{"formula": "CCo4N", "sg": "Fdd2, orthorhombic", "xc": "OFR2", "remark": "doubtful: it includes the strain energy of another functional's geometry", "ΔE_mix vs. Pnnm Co2N and Pnnm Co2C [meV/atom]": -7.267}